First-principles data

Within DD-RSH-CAM + a hydrogenic model with r²SCAN's band mass, Bi incorporated on the Zn sublattice in ordered Mg0.5Zn0.5O (Pmc21, #26) (an ordered alloy) (remark: spin-orbit coupling matters here, and is left out; the host's gap may be too wide) is found to have a trap level Et − Ev (0/1+) of 5.65 eV and a trap depth Ec − Et (0/1+) of 0.08 eV.
Within hybrid DFT (HSE06), F incorporated on the O sublattice next to a Si vacancy defect in ZrSiO4 (I41/amd, #141) (charge 0, spin 1/2, about Cs symmetry, nucleus: O with 1 O at 1.31 Å and 2 Zr at 2.17 to 2.84 Å, with the most spin, mean of 2 alike) is found to have a Fermi contact hyperfine coupling a_iso of ¹⁷O of -43.1 MHz, an A_dip(¹⁷O) (A∥ = A_iso + 2A_dip) of -87.0 MHz, a ¹⁷O quadrupolar coupling constant CQ of -13.7 MHz, an asymmetry parameter η of 0.89, a spin-up minus spin-down electron count in the atom's Voronoi cell of 0.500 electrons and an atomic s spin population ρs (PAW sphere) of 0.008 electrons.
Ni on B's site in BN (F-43m) (net spin 3 μB at charge 0 and 2 μB at charge -1) was studied in hybrid DFT (HSE06) (remark: such energies were too low in their lab check), where its vertical optical emission energy, conduction band to defect, charge 0 before capture equals 2.61 eV, its vertical optical ionization energy, electron to the conduction band, initial charge state -1 equals 3.53 eV, its vertical transition energy for radiative hole capture, initial charge state -1 equals 2.26 eV and its optical ionization energy (vertical) for hole detrapping from charge 0 equals 3.18 eV.
The reaction Si2H6(g) → SiH3* + SiH3* (dissociative adsorption) at two neighbouring top atoms (bare Si and bare Si) on otherwise H-covered 4H-SiC(0001) (0.98 nm² cell) was studied in r²SCAN+rVV10 (remark: not checked against measurements; its electronic state is in doubt), where its reaction energy from separated reactants to product equals -2.79 eV.
Within r²SCAN+rVV10, the etch step (*N)(*O)2SiF + HF(g) + NH3(g) → (*O)2SiF2 + *NH + NH3(g) (HF breaking the Si-N back bond, with NH3 as the proton's relay) on a-Si2N2O (1.7 NH2 nm⁻², 3.4 OH nm⁻², 3.4 NH nm⁻²) (at the Si that starts bonded to F at 1.59, O at 1.62, O at 1.62 and N at 1.70 Å, whose 1.70 Å bond breaks, 1.18 nm² cell) (remark: one patch of a glass that a learned potential made; one site of one small amorphous model; the surface is metastable, as it has a lower form) is found to have a calculated initial thin-slab band gap including surface states of 4.48 eV.
Lu incorporated on the Hf sublattice next to Y incorporated on the Hf sublattice in monoclinic HfO2 (charge -1, spin 1/2, about C1 symmetry, nucleus: O with 1 Hf at 2.10 Å, 1 Lu at 2.24 Å and 1 Y at 2.34 Å, with the most spin) was studied in r²SCAN on HSE06 geometries (remark: this charge is never the stable one), where its ¹⁷O quadrupolar coupling constant CQ equals -12.8 MHz and its spin-up minus spin-down electron count in the atom's Voronoi cell equals 0.704 electrons.
Within r²SCAN on r²SCAN+rVV10 geometries, substitutional Ba on the Al site at the 180° domain wall lying in the (11-20) plane of wurtzite AlN (the armchair inversion boundary, charge -1, one defect per 107 Å² of wall, wall moving held flat) (remark: not checked against measurements; uncorrected for its images' field, which can attract the wall) is found to have a barrier to the wall stepping through the defect in the more favourable direction of 2.125 eV, an Eb (wall step through the defect, harder direction) of 2.126 eV, a maximum cumulative energy rise as the domain wall passes the defect, easier direction of 2.539 eV and a largest overall uphill energy for the domain wall to get past the defect, harder of the two directions of 2.539 eV.
CH3CH(CH3)NCCH3* on Co/Si-terminated CoSi2(110) was studied in optB88-vdW//rev-vdW-DF2 (remark: the same calculation in rev-vdW-DF2 missed its lab check), where its formation energy (gas-phase references: CH4, NH3, H2) equals 2.86 eV.
B on Al's site next to Be on Al's site in wurtzite AlN (P63mc) (charge 0, spin 1/2, about C1 symmetry, nucleus: Al with 4 N at 1.87 to 1.95 Å, 1.95 Å from the atom with the most spin) was studied in hybrid DFT (HSE06), where its ²⁷Al quadrupolar coupling constant equals 5.53 MHz, its asymmetry parameter η equals 0.39, its spin-up minus spin-down electron count in the atom's Voronoi cell equals -0.001 electrons, its atomic s spin population ρs (PAW sphere) equals -0.003 electrons, its site-projected net spin of p character (PAW sphere) equals -0.005 electrons and its d contribution to the site's PAW-sphere spin magnetisation equals 0.003 electrons.
Within hybrid DFT (HSE06), a substitutional B atom next to a native C interstitial in C (Fd-3m, #227) (in its lowest form at each charge) (remark: the spin is unsure) is found to have a trap level Et − Ev (1-/0) of 2.39 eV, a ∂(ε(0/-1) − E_VBM)/∂P of 7 meV/GPa and a pressure coefficient of the depth of the (0/-1) charge transition level below the conduction band edge of -2 meV/GPa.
Within harmonic transition-state theory on rev-vdW-DF2, WO2Cl2* + AlH2* → AlH2Cl* + WO2Cl* on W(110) (remark: this method missed its lab check on barriers; a pose with a barely broken bond is lower; an earlier saddle may be higher) is found to have a log10 of the forward rate constant in s⁻¹ at 200 °C, per site at unit coverages of 10.9, a log10 of the forward rate constant in s⁻¹ at 300 °C, per site at unit coverages of 11.0 and a log10 of the forward rate constant in s⁻¹ at 400 °C, per site at unit coverages of 11.2.
A Zn atom (bonded to 4 O; 3.22 Å from the defect) at an O vacancy holding one H (charge +1; as H on metal; the missing O was bonded to 1 Ga and 3 Zn; nearest metals Zn at 1.8 Å, Zn at 1.9 Å, Zn at 2.8 Å, Ga at 3.0 Å and Zn at 3.2 Å) in amorphous gallium zinc oxide with an atomic Ga:Zn ratio of 1:2 was studied in HSE06 on r²SCAN geometries (remark: such values missed their lab check; a learned potential made the glass; includes a lasting rearrangement of the glass), where its QCC C_Q for Zn-67 equals -17.0 MHz.
Within r²SCAN ΔSCF on r²SCAN+rVV10 geometries, a surface O atom (bonded to H and Si, and to Ni of the adsorbate; donating an H bond to O; 0.1 Å below the adsorbate-free surface's top heavy atom) beside the adsorbed product of the step O-Ni(acac)* + N2H4 → O-Ni(NHNH2)* + Hacac (earlier: Ni(acac)2 binds at O-H and loses acac as Hacac) on α-cristobalite SiO2(101) slab with single (Q3) silanols at a coverage of 4.9 nm⁻² (coverage 0.61 per nm²) (remark: its lab check passed, but had no case like this; the product may have lower forms) is found to have an O 1s core ionization energy (relative to the vacuum level of the surface with no adsorbate, calibrated using one experimental peak) of 539.47 eV, an oxygen 1s core-electron binding energy shift (ΔCEBE) from the same level in the substrate of 1.50 eV, an initial-state contribution to the O 1s core-level shift relative to the substrate peak of 1.34 eV and an O 1s final-state shift vs. the substrate line of 0.16 eV.
Ta incorporated on the Zn sublattice in ordered Mg0.5Zn0.5Se (P-4m2, #115) (an ordered alloy, with the pure elements as reservoirs) was studied in rev-vdW-DF2 with HSE06 band edges (remark: not checked against measurements), where its midgap formation energy equals 2.63 eV and its defect charge state q (EF at midgap) equals 2 e.
Within r²SCAN+rVV10, the etch step *Ta + *OH + HF(g) → *Ta-F + H2O(g) (HF turning OH into H2O) on a-Ta2O5 (4.7 OH/nm²) (at a site with one Ta that starts bonded to O at 1.90, O at 1.90, O at 1.90, O at 2.04, O at 2.09 and O at 2.10 Å, 1.27 nm² cell) (remark: one patch of a glass that a learned potential made; the surface is metastable, as it has a lower form) is found to have a vibrational zero-point energy of the separated products relative to that of the separated reactants of 0.07 eV.
Within r²SCAN+rVV10 on r²SCAN geometries, an Ag atom dissolved interstitially in amorphous In2O3 (charge +2, Fermi level at mid-gap, mean over cells' lowest sites) (remark: not checked against measurements; a learned potential made the glass) is found to have an E_sol vs. bulk Ag of 0.28 eV and a dissolution energy with respect to a free Ag atom of -2.89 eV.